Simulation summary

Compound  Symmetry  System  Functional  Remark  Result
NaLi₃H₄Se₄  C2, no. 5  -  r2SCAN  -  hole conductivity effective mass (directional harmonic mean) 0.984 m_e; highest zone-center phonon frequency of the computed cell 2379 cm^-1; energy of mixing ΔE_mix (reference states: LiHSe and NaHSe, both in space group Cc) 6.452 meV/atom
In₂GaAsPSb  Cm, no. 8  [100]–[010] shear strain: +1.12%  PBEsol  without LO-TO splitting  ω_max(Γ) 336 cm^-1
AlSBr  Pmn21  on the lattice of GaSBr  HISS  -  computed bandgap 4.22 eV
Ge₃PO₄F₃  P1, no. 1  -  PBEsol  -  lowest optical phonon frequency at Γ (imaginary shown as negative) 49.65 cm^-1; direction-averaged optical dielectric constant 3.082; n_avg (long-wavelength limit, mean over directions) 1.756
Cd₂SnS₃  Immm, no. 71  -  PBEsol  -  E_form -0.52 eV/atom
LuInB₂O₆  R3̄, no. 148  -  r2SCAN  -  electron effective mass m* 0.55 m_e
Hf₅S  C2/m, no. 12  -  HSE06  -  electronic DOS in a window of about ±0.2 eV centered on the Fermi energy 0.663 states/eV per atom
BaPd₂Pt₂Ag  Imm2, no. 44  -  SevenNet-0 (machine-learned potential)  -  E_form -0.35 eV/atom